Relaxed structures from a DFT study of the reaction O-H* + (O)2GaMe* → (O)3Ga* + CH4 (later ligand exchange; following O-H* + GaMe3 → O-GaMe2* + CH4 and then O-H* + O-GaMe2* → (O)2GaMe* + CH4; the grafted Ga is bonded to two O and one OH of the surface) on hydroxylated α-Al2O3(0001), with 15.3 bridging OH per nm²

They can include metastable forms, forms that only their symmetry keeps from distorting, and reference structures, such as a clean host or a free molecule. Many lattices were held, and may come from another functional. Learned potentials proposed many of the starting structures, and made any amorphous part.

A slab (49 Al, 2 C, 1 Ga, 26 H and 84 O atoms), relaxed in r2SCAN+rVV10 with the first 35 atoms held:
162
Lattice="12.5758 0 0 -6.2879 10.891 0 0 0 22.5" pbc="T T F"
Al 0.001 0 6
Al 8.085 1.556 6
Al 3.594 3.112 6
Al -0.897 4.668 6
Al 7.187 6.224 6
Al 2.696 7.78 6
Al -1.796 9.335 6
O 11.002 0.59 6.137
O 1.299 1.069 6.137
O 3.871 1.453 6.137
O 6.511 2.146 6.137
O 9.383 2.625 6.137
O -0.621 3.009 6.137
O 2.019 3.702 6.137
O 4.892 4.181 6.137
O 7.464 4.565 6.137
O -2.472 5.258 6.137
O 0.401 5.737 6.137
O 2.972 6.121 6.137
O 5.612 6.814 6.137
O -4.091 7.293 6.137
O -1.519 7.677 6.137
O 1.121 8.369 6.137
O 3.994 8.848 6.137
O 6.565 9.233 6.137
O -3.37 9.925 6.137
O -0.498 10.404 6.137
O 2.074 10.789 6.137
Al 5.391 1.038 7.002
Al 0.899 2.594 7.002
Al 8.984 4.149 7.002
Al 4.492 5.705 7.002
Al 0.001 7.261 7.002
Al -4.491 8.817 7.002
Al 3.594 10.373 7.002
Al 2.695 0.519 7.28
Al 10.78 2.073 7.278
Al 6.289 3.63 7.278
Al 1.798 5.189 7.279
Al -2.695 6.743 7.276
Al 5.39 8.299 7.279
Al 0.9 9.854 7.278
O 4.276 0.068 8.281
O 6.786 0.559 8.276
O 9.599 0.931 8.276
O -0.213 1.621 8.276
O 2.297 2.119 8.285
O 5.107 2.49 8.283
O 7.868 3.176 8.278
O 10.378 3.67 8.271
O 0.621 4.044 8.279
O 3.379 4.731 8.282
O 5.888 5.221 8.278
O 8.698 5.598 8.275
O -1.117 6.29 8.272
O 1.399 6.784 8.277
O 4.208 7.152 8.278
O 6.972 7.846 8.276
O -3.093 8.339 8.275
O -0.284 8.711 8.277
O 2.477 9.401 8.277
O 4.992 9.894 8.273
O -4.772 10.269 8.277
Al 0.001 -0.001 9.147
Al 8.087 1.551 9.149
Al -0.902 4.665 9.137
Al 7.187 6.222 9.147
Al 3.597 3.111 9.155
Al 2.697 7.782 9.163
Al -1.796 9.334 9.151
Al 5.39 1.034 9.608
Al 0.898 2.598 9.612
Al 8.978 4.146 9.605
Al 4.491 5.707 9.605
Al -0.005 7.266 9.601
Al -4.491 8.816 9.606
Al 3.59 10.367 9.607
O -0.636 3.226 10.437
O 0.198 5.632 10.44
O 5.807 6.699 10.449
O 8.36 0.117 10.458
O 11.189 0.474 10.458
O 1.116 0.968 10.467
O 3.866 1.677 10.464
O 6.697 2.03 10.461
O 9.193 2.515 10.46
O 2.216 3.603 10.493
O 4.697 4.081 10.491
O 7.461 4.786 10.46
O -2.293 5.142 10.456
O 2.969 6.326 10.46
O 8.303 7.186 10.46
O -1.523 7.899 10.456
O 1.305 8.243 10.47
O 3.798 8.738 10.452
O 6.566 9.46 10.454
O -3.184 9.81 10.466
O -0.682 10.295 10.465
Al 2.697 0.509 11.386
Al 10.779 2.066 11.377
Al 6.3 3.624 11.379
Al 1.758 5.219 11.361
Al -2.688 6.736 11.383
Al 5.387 8.302 11.363
Al 0.91 9.841 11.385
Al 12.554 0.019 11.718
Al 8.064 1.567 11.718
Al 3.577 3.109 11.729
Al -0.929 4.673 11.694
Al 7.168 6.25 11.712
Al -1.81 9.346 11.719
Al 2.653 7.756 11.759
O 0.628 4.173 12.49
O 4.254 7.326 12.503
O 6.945 0.432 12.609
H 4.836 0.584 12.637
O 9.607 1.095 12.556
O -0.425 1.542 12.617
O 2.462 1.995 12.632
H 0.322 2.166 12.63
O 5.131 2.64 12.55
O 7.661 3.094 12.622
O -2.046 3.548 12.595
H 8.42 3.705 12.646
O 6.036 5.112 12.602
H 4.095 5.185 12.626
O 8.707 5.765 12.56
O -1.307 6.19 12.615
H -0.538 6.789 12.645
O 6.766 7.768 12.614
O -2.931 8.212 12.608
H 7.521 8.382 12.643
O -0.267 8.866 12.558
O 2.274 9.305 12.629
O 5.139 9.781 12.595
H 3.046 9.9 12.641
O -4.766 10.435 12.562
O -2.214 10.87 12.623
O 3.276 4.65 12.748
O 1.627 6.583 12.667
H 7.356 0.133 13.426
H 2.877 1.677 13.44
H -1.661 3.269 13.431
H 0.688 4.379 13.428
H 6.425 4.825 13.433
H 4.448 7.506 13.422
H -2.53 7.927 13.434
H 5.512 9.478 13.427
H 9.792 1.325 13.466
H 5.352 2.808 13.466
H 8.879 6.025 13.466
H -0.09 9.101 13.47
H -4.609 10.685 13.473
Ga 2.356 5.799 14.201
H 4.719 6.472 15.078
H 1.231 3.619 15.175
H 0.058 4.954 15.187
H 3.59 7.84 15.204
C 1.117 4.699 15.318
C 3.687 6.754 15.311
H 1.368 4.911 16.362
H 3.514 6.517 16.364

A slab (49 Al, 2 C, 1 Ga, 26 H and 84 O atoms), relaxed in r2SCAN+rVV10 with the first 35 atoms held:
162
Lattice="12.5758 0 0 -6.2879 10.891 0 0 0 22.5" pbc="T T F"
Al 0.001 0 6
Al 8.085 1.556 6
Al 3.594 3.112 6
Al -0.897 4.668 6
Al 7.187 6.224 6
Al 2.696 7.78 6
Al -1.796 9.335 6
O 11.002 0.59 6.137
O 1.299 1.069 6.137
O 3.871 1.453 6.137
O 6.511 2.146 6.137
O 9.383 2.625 6.137
O -0.621 3.009 6.137
O 2.019 3.702 6.137
O 4.892 4.181 6.137
O 7.464 4.565 6.137
O -2.472 5.258 6.137
O 0.401 5.737 6.137
O 2.972 6.121 6.137
O 5.612 6.814 6.137
O -4.091 7.293 6.137
O -1.519 7.677 6.137
O 1.121 8.369 6.137
O 3.994 8.848 6.137
O 6.565 9.233 6.137
O -3.37 9.925 6.137
O -0.498 10.404 6.137
O 2.074 10.789 6.137
Al 5.391 1.038 7.002
Al 0.899 2.594 7.002
Al 8.984 4.149 7.002
Al 4.492 5.705 7.002
Al 0.001 7.261 7.002
Al -4.49 8.817 7.002
Al 3.594 10.373 7.002
Al 2.695 0.519 7.28
Al 10.78 2.073 7.278
Al 6.289 3.631 7.279
Al 1.798 5.189 7.279
Al -2.695 6.743 7.277
Al 5.39 8.299 7.28
Al 0.9 9.854 7.278
O 4.276 0.068 8.282
O 6.786 0.559 8.276
O 9.599 0.931 8.276
O -0.212 1.622 8.276
O 2.297 2.119 8.285
O 5.107 2.49 8.283
O 7.868 3.176 8.279
O 10.378 3.67 8.27
O 0.62 4.044 8.279
O 3.379 4.731 8.282
O 5.888 5.221 8.278
O 8.698 5.598 8.275
O -1.117 6.29 8.272
O 1.399 6.784 8.277
O 4.208 7.152 8.278
O 6.972 7.846 8.277
O -3.093 8.339 8.276
O -0.283 8.711 8.278
O 2.477 9.401 8.277
O 4.992 9.894 8.274
O -4.772 10.269 8.277
Al 0.001 0 9.148
Al 8.087 1.551 9.15
Al -0.902 4.666 9.137
Al 7.188 6.222 9.148
Al 3.598 3.112 9.154
Al 2.697 7.782 9.163
Al -1.796 9.333 9.151
Al 5.39 1.033 9.609
Al 0.899 2.598 9.611
Al 8.977 4.146 9.605
Al 4.491 5.708 9.605
Al -0.005 7.267 9.601
Al -4.491 8.816 9.606
Al 3.59 10.367 9.607
O -0.636 3.227 10.437
O 0.198 5.633 10.441
O 5.807 6.7 10.45
O 8.359 0.118 10.459
O 11.189 0.475 10.458
O 1.116 0.969 10.467
O 3.867 1.677 10.465
O 6.695 2.031 10.464
O 9.193 2.516 10.46
O 2.216 3.604 10.491
O 4.697 4.083 10.491
O 7.461 4.786 10.461
O -2.292 5.142 10.456
O 2.969 6.327 10.46
O 8.303 7.185 10.46
O -1.522 7.899 10.456
O 1.305 8.243 10.47
O 3.799 8.738 10.452
O 6.567 9.461 10.454
O -3.184 9.81 10.466
O -0.682 10.294 10.465
Al 2.697 0.508 11.387
Al 10.778 2.066 11.377
Al 6.299 3.624 11.383
Al 1.758 5.22 11.36
Al -2.687 6.736 11.383
Al 5.388 8.303 11.364
Al 0.91 9.841 11.386
Al 12.554 0.02 11.718
Al 8.063 1.568 11.719
Al 3.574 3.109 11.725
Al -0.928 4.673 11.694
Al 7.169 6.25 11.713
Al -1.81 9.347 11.721
Al 2.654 7.757 11.759
O 0.629 4.173 12.49
O 4.255 7.326 12.504
O 6.942 0.433 12.607
H 4.835 0.585 12.643
O 9.606 1.096 12.557
O -0.425 1.542 12.618
O 2.459 1.996 12.63
H 0.322 2.167 12.629
O 5.125 2.646 12.56
O 7.662 3.095 12.623
O -2.045 3.549 12.596
H 8.422 3.705 12.643
O 6.038 5.113 12.606
H 4.093 5.185 12.624
O 8.709 5.764 12.559
O -1.307 6.191 12.615
H -0.539 6.79 12.645
O 6.767 7.769 12.614
O -2.931 8.212 12.608
H 7.522 8.382 12.644
O -0.266 8.864 12.559
O 2.274 9.306 12.629
O 5.139 9.781 12.595
H 3.044 9.902 12.643
O -4.766 10.436 12.563
O -2.215 10.87 12.624
O 3.276 4.647 12.748
O 1.632 6.583 12.67
H 7.343 0.142 13.431
H 2.873 1.684 13.44
H -1.657 3.267 13.43
H 0.689 4.377 13.428
H 6.435 4.828 13.434
H 4.449 7.508 13.423
H -2.534 7.928 13.435
H 5.511 9.48 13.428
H 9.785 1.334 13.467
H 5.303 2.874 13.473
H 8.889 6.015 13.465
H -0.085 9.093 13.471
H -4.609 10.687 13.473
Ga 2.364 5.796 14.203
H 4.745 6.44 15.057
H 1.194 3.644 15.2
H 0.042 4.997 15.155
H 3.621 7.807 15.235
C 1.093 4.729 15.316
C 3.717 6.718 15.313
H 1.325 4.96 16.36
H 3.558 6.455 16.363

A slab (49 Al, 2 C, 1 Ga, 26 H and 84 O atoms), relaxed in r2SCAN+rVV10 with the first 35 atoms held:
162
Lattice="12.5758 0 0 -6.2879 10.891 0 0 0 22.5" pbc="T T F"
Al 0.001 0 6
Al 8.085 1.556 6
Al 3.594 3.112 6
Al -0.897 4.668 6
Al 7.187 6.224 6
Al 2.696 7.78 6
Al -1.796 9.335 6
O 11.002 0.59 6.137
O 1.299 1.069 6.137
O 3.871 1.453 6.137
O 6.511 2.146 6.137
O 9.383 2.625 6.137
O -0.621 3.009 6.137
O 2.019 3.702 6.137
O 4.892 4.181 6.137
O 7.464 4.565 6.137
O -2.472 5.258 6.137
O 0.401 5.737 6.137
O 2.972 6.121 6.137
O 5.612 6.814 6.137
O -4.091 7.293 6.137
O -1.519 7.677 6.137
O 1.121 8.369 6.137
O 3.994 8.848 6.137
O 6.565 9.233 6.137
O -3.37 9.925 6.137
O -0.498 10.404 6.137
O 2.074 10.788 6.137
Al 5.39 1.038 7.002
Al 0.899 2.594 7.002
Al 8.984 4.149 7.002
Al 4.492 5.705 7.002
Al 0.001 7.261 7.002
Al -4.49 8.817 7.002
Al 3.594 10.373 7.002
Al 2.695 0.519 7.281
Al 10.78 2.073 7.278
Al 6.289 3.631 7.278
Al 1.798 5.189 7.279
Al -2.695 6.743 7.277
Al 5.39 8.299 7.28
Al 0.9 9.854 7.278
O 4.276 0.068 8.282
O 6.786 0.559 8.276
O 9.599 0.931 8.277
O -0.212 1.622 8.276
O 2.297 2.119 8.285
O 5.107 2.49 8.284
O 7.868 3.176 8.279
O 10.378 3.67 8.27
O 0.621 4.044 8.279
O 3.38 4.731 8.283
O 5.888 5.221 8.278
O 8.698 5.598 8.275
O -1.117 6.29 8.272
O 1.399 6.783 8.277
O 4.208 7.152 8.278
O 6.972 7.846 8.277
O -3.093 8.339 8.276
O -0.283 8.712 8.277
O 2.477 9.401 8.277
O 4.992 9.894 8.274
O -4.772 10.269 8.278
Al 0.001 0 9.148
Al 8.087 1.552 9.15
Al -0.902 4.666 9.137
Al 7.188 6.222 9.147
Al 3.597 3.112 9.156
Al 2.697 7.782 9.162
Al -1.796 9.333 9.151
Al 5.389 1.034 9.609
Al 0.899 2.598 9.612
Al 8.977 4.146 9.605
Al 4.491 5.707 9.605
Al -0.005 7.266 9.601
Al -4.491 8.816 9.606
Al 3.59 10.367 9.607
O -0.636 3.226 10.437
O 0.198 5.632 10.441
O 5.807 6.699 10.449
O 8.359 0.118 10.459
O 11.189 0.475 10.459
O 1.116 0.969 10.467
O 3.867 1.678 10.465
O 6.696 2.03 10.463
O 9.193 2.516 10.46
O 2.216 3.604 10.493
O 4.696 4.082 10.492
O 7.461 4.786 10.461
O -2.293 5.142 10.457
O 2.969 6.327 10.459
O 8.303 7.185 10.46
O -1.522 7.899 10.457
O 1.305 8.245 10.468
O 3.799 8.739 10.452
O 6.567 9.46 10.454
O -3.183 9.81 10.466
O -0.682 10.295 10.465
Al 2.697 0.509 11.386
Al 10.778 2.066 11.378
Al 6.299 3.624 11.381
Al 1.759 5.22 11.361
Al -2.688 6.736 11.383
Al 5.388 8.302 11.363
Al 0.909 9.841 11.384
Al 12.554 0.019 11.719
Al 8.064 1.568 11.719
Al 3.575 3.111 11.73
Al -0.928 4.673 11.694
Al 7.168 6.249 11.713
Al -1.81 9.346 11.72
Al 2.654 7.758 11.755
O 0.629 4.173 12.49
O 4.253 7.325 12.502
O 6.944 0.432 12.61
H 4.836 0.584 12.639
O 9.607 1.096 12.557
O -0.425 1.542 12.618
O 2.461 1.995 12.632
H 0.323 2.166 12.63
O 5.129 2.642 12.554
O 7.662 3.094 12.623
O -2.045 3.549 12.597
H 8.42 3.705 12.646
O 6.037 5.112 12.604
H 4.088 5.188 12.629
O 8.708 5.764 12.56
O -1.307 6.191 12.614
H -0.537 6.79 12.642
O 6.767 7.769 12.614
O -2.931 8.212 12.609
H 7.522 8.382 12.642
O -0.266 8.865 12.557
O 2.274 9.306 12.628
O 5.138 9.78 12.596
H 3.045 9.902 12.643
O -4.765 10.435 12.562
O -2.215 10.87 12.624
O 1.625 6.588 12.663
O 3.27 4.651 12.75
H 7.353 0.132 13.428
H 2.877 1.674 13.437
H -1.658 3.268 13.431
H 0.691 4.371 13.429
H 6.431 4.824 13.433
H 4.447 7.51 13.421
H -2.53 7.925 13.434
H 5.512 9.477 13.428
H 9.786 1.334 13.467
H 5.339 2.823 13.47
H 8.877 6.024 13.467
H -0.083 9.09 13.47
H -4.607 10.683 13.473
Ga 2.346 5.817 14.204
H 0.029 4.998 15.149
H 4.711 6.502 15.072
H 1.197 3.661 15.213
H 3.568 7.859 15.209
C 1.082 4.745 15.319
C 3.677 6.773 15.311
H 1.305 4.989 16.361
H 3.512 6.528 16.364

A slab (49 Al, 1 C, 1 Ga, 22 H and 84 O atoms), relaxed in r2SCAN+rVV10 with the first 35 atoms held:
157
Lattice="12.5758 0 0 -6.2879 10.891 0 0 0 22.5" pbc="T T F"
Al 0.001 0 6
Al 8.085 1.556 6
Al 3.594 3.112 6
Al -0.897 4.668 6
Al 7.187 6.224 6
Al 2.696 7.78 6
Al -1.796 9.335 6
O 11.002 0.59 6.137
O 1.299 1.069 6.137
O 3.871 1.453 6.137
O 6.511 2.146 6.137
O 9.383 2.625 6.137
O -0.621 3.009 6.137
O 2.019 3.702 6.137
O 4.892 4.181 6.137
O 7.464 4.565 6.137
O -2.472 5.258 6.137
O 0.401 5.737 6.137
O 2.972 6.121 6.137
O 5.612 6.814 6.137
O -4.091 7.293 6.137
O -1.519 7.677 6.137
O 1.121 8.369 6.137
O 3.994 8.848 6.137
O 6.565 9.233 6.137
O -3.37 9.925 6.137
O -0.498 10.404 6.137
O 2.074 10.788 6.137
Al 5.39 1.038 7.002
Al 0.899 2.594 7.002
Al 8.984 4.149 7.002
Al 4.492 5.705 7.002
Al 0.001 7.261 7.002
Al -4.49 8.817 7.002
Al 3.594 10.373 7.002
Al 2.694 0.518 7.279
Al 10.78 2.074 7.28
Al 6.291 3.63 7.278
Al 1.796 5.188 7.277
Al -2.694 6.743 7.277
Al 5.39 8.298 7.281
Al 0.901 9.854 7.278
O 4.276 0.07 8.28
O 6.788 0.559 8.277
O 9.601 0.931 8.278
O -0.214 1.62 8.279
O 2.297 2.116 8.279
O 5.11 2.49 8.281
O 7.869 3.176 8.28
O 10.379 3.668 8.275
O 0.616 4.042 8.279
O 3.381 4.73 8.279
O 5.89 5.224 8.281
O 8.7 5.598 8.277
O -1.122 6.293 8.267
O 1.4 6.785 8.274
O 4.21 7.154 8.279
O 6.971 7.845 8.28
O -3.095 8.34 8.275
O -0.285 8.715 8.275
O 2.481 9.402 8.28
O 4.991 9.892 8.279
O -4.774 10.267 8.278
Al 3.599 3.108 9.145
Al -0.91 4.669 9.15
Al -1.801 9.337 9.15
Al 8.091 1.553 9.151
Al 7.192 6.222 9.152
Al 2.699 7.783 9.163
Al -6.287 10.887 9.152
Al 5.394 1.034 9.609
Al 0.892 2.59 9.606
Al 8.983 4.147 9.612
Al 4.501 5.705 9.602
Al -0.012 7.281 9.59
Al -4.494 8.815 9.609
Al 3.594 10.365 9.614
O 0.179 5.639 10.406
O 2.977 6.325 10.448
O 8.363 0.117 10.461
O 11.19 0.476 10.467
O 1.117 0.965 10.464
O 3.87 1.679 10.459
O 6.699 2.031 10.465
O 9.198 2.516 10.465
O -0.619 3.23 10.457
O 2.218 3.598 10.466
O 4.699 4.082 10.488
O 7.462 4.786 10.462
O -2.287 5.133 10.47
O 5.801 6.699 10.466
O 8.301 7.183 10.462
O -1.526 7.903 10.452
O 1.308 8.248 10.459
O 3.802 8.732 10.471
O 6.565 9.457 10.462
O -3.186 9.813 10.464
O -0.682 10.295 10.462
Al 1.729 5.213 11.245
Al 2.698 0.513 11.382
Al 10.785 2.076 11.388
Al 6.3 3.626 11.387
Al -2.685 6.728 11.379
Al 5.386 8.295 11.387
Al 0.909 9.84 11.381
Al 12.556 0.023 11.722
Al 8.068 1.567 11.719
Al 3.582 3.118 11.717
Al -0.88 4.671 11.748
Al 7.169 6.244 11.72
Al -1.815 9.348 11.717
Al 2.65 7.749 11.767
O 6.945 0.431 12.605
H 4.837 0.587 12.638
O 9.61 1.099 12.564
O -0.414 1.547 12.624
O 2.466 1.999 12.619
O 5.127 2.643 12.557
O 7.669 3.092 12.626
O -2.023 3.552 12.621
O 0.668 4.253 12.574
O 6.049 5.104 12.616
O 8.711 5.763 12.565
O -1.304 6.219 12.608
O 1.579 6.593 12.591
H -0.55 6.837 12.604
O 4.232 7.305 12.565
O 6.768 7.765 12.624
O -2.938 8.215 12.603
H 7.524 8.379 12.643
O -0.27 8.868 12.554
O 2.27 9.302 12.631
O 5.144 9.776 12.609
H 3.036 9.903 12.646
O -4.764 10.438 12.565
O -2.214 10.873 12.622
H 0.322 2.187 12.656
H 8.427 3.703 12.65
H 3.964 5.271 12.735
O 3.232 4.617 12.754
H 7.348 0.137 13.427
H 2.894 1.679 13.419
H -1.599 3.26 13.435
H 6.468 4.812 13.431
H -2.533 7.925 13.426
H 5.543 9.487 13.434
H 9.776 1.364 13.469
H 5.307 2.883 13.467
H 8.878 6.032 13.469
H 4.38 7.57 13.474
H -0.085 9.097 13.465
H -4.605 10.706 13.471
Ga 1.629 5.217 13.81
C 1.705 5.167 15.737
H 1.915 4.153 16.08
H 2.488 5.832 16.108
H 0.751 5.486 16.161

A slab (49 Al, 1 C, 1 Ga, 22 H and 84 O atoms), relaxed in r2SCAN+rVV10 with the first 35 atoms held:
157
Lattice="12.5758 0 0 -6.2879 10.891 0 0 0 22.5" pbc="T T F"
Al 0.001 0 6
Al 8.085 1.556 6
Al 3.594 3.112 6
Al -0.897 4.668 6
Al 7.187 6.224 6
Al 2.696 7.78 6
Al -1.796 9.335 6
O 11.002 0.59 6.137
O 1.299 1.069 6.137
O 3.871 1.453 6.137
O 6.511 2.146 6.137
O 9.383 2.625 6.137
O -0.621 3.009 6.137
O 2.019 3.702 6.137
O 4.892 4.181 6.137
O 7.464 4.565 6.137
O -2.472 5.258 6.137
O 0.401 5.737 6.137
O 2.972 6.121 6.137
O 5.612 6.814 6.137
O -4.091 7.293 6.137
O -1.519 7.677 6.137
O 1.121 8.369 6.137
O 3.994 8.848 6.137
O 6.565 9.233 6.137
O -3.37 9.925 6.137
O -0.498 10.404 6.137
O 2.074 10.788 6.137
Al 5.39 1.038 7.002
Al 0.899 2.594 7.002
Al 8.984 4.149 7.002
Al 4.492 5.705 7.002
Al 0.001 7.261 7.002
Al -4.49 8.817 7.002
Al 3.594 10.373 7.002
Al 2.696 0.521 7.279
Al 10.779 2.076 7.279
Al 6.288 3.63 7.28
Al 1.797 5.186 7.279
Al -2.694 6.741 7.278
Al 5.391 8.298 7.278
Al 0.897 9.855 7.278
O 4.274 0.066 8.278
O 6.788 0.556 8.273
O 9.599 0.929 8.277
O -0.216 1.624 8.278
O 2.296 2.118 8.28
O 5.105 2.486 8.275
O 7.869 3.177 8.276
O 10.381 3.67 8.275
O 0.615 4.044 8.278
O 3.374 4.737 8.282
O 5.887 5.23 8.277
O 8.7 5.599 8.275
O -1.114 6.29 8.277
O 1.397 6.78 8.277
O 4.207 7.158 8.278
O 6.969 7.844 8.282
O -3.094 8.338 8.276
O -0.284 8.71 8.275
O 2.485 9.399 8.284
O 4.991 9.892 8.282
O -4.772 10.268 8.273
Al 0.007 0.005 9.143
Al 8.083 1.554 9.147
Al -0.897 4.666 9.148
Al 2.695 7.771 9.143
Al 3.596 3.11 9.161
Al 7.19 6.218 9.154
Al -1.795 9.335 9.15
Al 5.383 1.041 9.607
Al 0.9 2.601 9.611
Al 8.978 4.147 9.608
Al 4.481 5.696 9.606
Al -0.011 7.259 9.607
Al -4.482 8.813 9.601
Al 3.59 10.374 9.608
O 1.297 8.27 10.448
O 6.575 9.467 10.446
O 8.359 0.118 10.456
O 11.188 0.473 10.469
O 1.111 0.966 10.461
O 3.868 1.678 10.464
O 6.697 2.028 10.454
O 9.201 2.513 10.454
O -0.623 3.233 10.461
O 2.198 3.595 10.478
O 4.702 4.066 10.45
O 7.457 4.786 10.453
O -2.29 5.145 10.459
O 0.212 5.634 10.463
O 2.978 6.36 10.471
O 5.772 6.708 10.472
O 8.286 7.182 10.462
O -1.529 7.9 10.458
O 3.812 8.741 10.495
O -3.188 9.812 10.464
O -0.693 10.297 10.457
Al 5.43 8.315 11.322
Al 2.7 0.519 11.385
Al 10.777 2.075 11.384
Al 6.29 3.615 11.398
Al 1.792 5.187 11.407
Al -2.703 6.738 11.389
Al 0.882 9.866 11.377
Al -0.019 0.034 11.712
Al 8.065 1.577 11.712
Al 3.573 3.141 11.74
Al -0.932 4.686 11.709
Al 7.155 6.209 11.733
Al 2.609 7.808 11.699
Al -1.824 9.35 11.721
O -0.275 8.868 12.547
O 6.925 0.446 12.585
O 9.605 1.079 12.557
O -0.43 1.54 12.628
O 2.444 1.986 12.605
O 5.112 2.651 12.579
O 7.66 3.084 12.604
O 10.521 3.548 12.599
O 0.587 4.229 12.602
O 3.217 4.649 12.612
O 6.042 5.078 12.596
H 5.107 5.322 12.551
O 8.702 5.757 12.55
O -1.324 6.209 12.621
H -0.565 6.82 12.642
O 6.745 7.754 12.595
O -2.955 8.219 12.601
H 7.517 8.35 12.624
O 2.26 9.336 12.616
O 5.176 9.744 12.624
H 2.98 9.991 12.619
O -4.775 10.43 12.562
O -2.223 10.87 12.625
H 4.813 0.603 12.659
H 0.321 2.159 12.674
H 8.385 3.727 12.668
O 1.635 6.632 12.671
O 4.142 7.377 12.777
H 7.278 0.181 13.438
H 2.849 1.711 13.433
H 5.336 3.035 13.431
H -1.649 3.273 13.426
H -2.579 7.923 13.435
H 4.276 8.112 13.391
H 5.714 9.46 13.373
H 9.765 1.352 13.462
H 0.637 4.676 13.45
H 8.835 5.932 13.482
H -0.081 9.073 13.462
H -4.599 10.709 13.461
Ga 3.009 6.025 13.767
C 3.257 6.08 15.683
H 3.776 5.181 16.021
H 3.856 6.949 15.966
H 2.295 6.144 16.195

A slab (49 Al, 1 C, 1 Ga, 22 H and 84 O atoms), relaxed in r2SCAN+rVV10 with the first 35 atoms held:
157
Lattice="12.5758 0 0 -6.2879 10.891 0 0 0 22.5" pbc="T T F"
Al 0.001 0 6
Al 8.085 1.556 6
Al 3.594 3.112 6
Al -0.897 4.668 6
Al 7.187 6.224 6
Al 2.696 7.78 6
Al -1.796 9.335 6
O 11.002 0.59 6.137
O 1.299 1.069 6.137
O 3.871 1.453 6.137
O 6.511 2.146 6.137
O 9.383 2.625 6.137
O -0.621 3.009 6.137
O 2.019 3.702 6.137
O 4.892 4.181 6.137
O 7.464 4.565 6.137
O -2.472 5.258 6.137
O 0.401 5.737 6.137
O 2.972 6.121 6.137
O 5.612 6.814 6.137
O -4.091 7.293 6.137
O -1.519 7.677 6.137
O 1.121 8.369 6.137
O 3.994 8.848 6.137
O 6.565 9.233 6.137
O -3.37 9.925 6.137
O -0.498 10.404 6.137
O 2.074 10.788 6.137
Al 5.39 1.038 7.002
Al 0.899 2.594 7.002
Al 8.984 4.149 7.002
Al 4.492 5.705 7.002
Al 0.001 7.261 7.002
Al -4.49 8.817 7.002
Al 3.594 10.373 7.002
Al 2.694 0.518 7.279
Al 10.78 2.074 7.28
Al 6.291 3.63 7.278
Al 1.796 5.188 7.277
Al -2.694 6.743 7.277
Al 5.39 8.298 7.281
Al 0.901 9.855 7.278
O 4.276 0.07 8.28
O 6.788 0.559 8.277
O 9.601 0.931 8.278
O -0.214 1.62 8.279
O 2.297 2.116 8.279
O 5.11 2.49 8.281
O 7.869 3.176 8.28
O 10.379 3.668 8.275
O 0.616 4.042 8.279
O 3.381 4.73 8.279
O 5.89 5.224 8.281
O 8.7 5.598 8.277
O -1.122 6.293 8.267
O 1.4 6.785 8.274
O 4.21 7.154 8.279
O 6.971 7.845 8.28
O -3.096 8.34 8.275
O -0.285 8.715 8.275
O 2.481 9.402 8.28
O 4.991 9.892 8.279
O -4.774 10.267 8.278
Al 3.599 3.107 9.146
Al -0.911 4.669 9.15
Al -1.801 9.337 9.15
Al 8.091 1.552 9.151
Al 7.192 6.222 9.152
Al 2.699 7.783 9.163
Al -6.287 10.887 9.152
Al 5.394 1.034 9.609
Al 0.892 2.59 9.606
Al 8.982 4.147 9.612
Al 4.501 5.705 9.603
Al -0.012 7.281 9.59
Al -4.494 8.815 9.609
Al 3.594 10.365 9.614
O 0.179 5.639 10.405
O 2.978 6.325 10.448
O 8.363 0.117 10.461
O 11.19 0.476 10.467
O 1.117 0.965 10.464
O 3.87 1.679 10.459
O 6.699 2.031 10.465
O 9.199 2.516 10.465
O -0.619 3.23 10.457
O 2.218 3.598 10.466
O 4.699 4.082 10.488
O 7.462 4.786 10.463
O -2.287 5.133 10.47
O 5.801 6.698 10.467
O 8.301 7.183 10.462
O -1.526 7.903 10.452
O 1.308 8.248 10.458
O 3.802 8.732 10.471
O 6.565 9.457 10.462
O -3.186 9.813 10.464
O -0.683 10.295 10.463
Al 1.728 5.214 11.243
Al 2.698 0.513 11.382
Al 10.785 2.076 11.388
Al 6.3 3.626 11.387
Al -2.685 6.728 11.379
Al 5.387 8.295 11.387
Al 0.909 9.84 11.381
Al 12.556 0.023 11.722
Al 8.068 1.567 11.719
Al 3.582 3.119 11.717
Al -0.88 4.671 11.748
Al 7.169 6.244 11.721
Al -1.815 9.348 11.718
Al 2.651 7.749 11.767
O 6.945 0.431 12.605
H 4.837 0.587 12.637
O 9.611 1.099 12.564
O -0.414 1.547 12.624
O 2.467 1.999 12.62
O 5.127 2.643 12.557
O 7.669 3.091 12.627
O -2.022 3.551 12.622
O 0.669 4.253 12.573
O 6.049 5.104 12.616
O 8.711 5.763 12.565
O -1.304 6.218 12.607
O 1.579 6.594 12.589
H -0.549 6.837 12.603
O 4.232 7.305 12.565
O 6.768 7.765 12.624
O -2.938 8.214 12.604
H 7.525 8.379 12.644
O -0.27 8.867 12.553
O 2.27 9.302 12.631
O 5.145 9.776 12.609
H 3.035 9.904 12.646
O -4.764 10.438 12.565
O -2.214 10.873 12.622
H 0.323 2.186 12.656
H 8.426 3.704 12.651
H 3.965 5.271 12.736
O 3.233 4.617 12.756
H 7.346 0.137 13.428
H 2.895 1.678 13.419
H -1.598 3.26 13.435
H 6.466 4.813 13.432
H -2.531 7.924 13.425
H 5.544 9.486 13.434
H 9.776 1.365 13.469
H 5.309 2.88 13.467
H 8.878 6.033 13.469
H 4.379 7.571 13.474
H -0.082 9.091 13.465
H -4.606 10.708 13.471
Ga 1.63 5.219 13.808
C 1.695 5.17 15.736
H 1.851 4.147 16.084
H 2.506 5.796 16.11
H 0.754 5.537 16.152
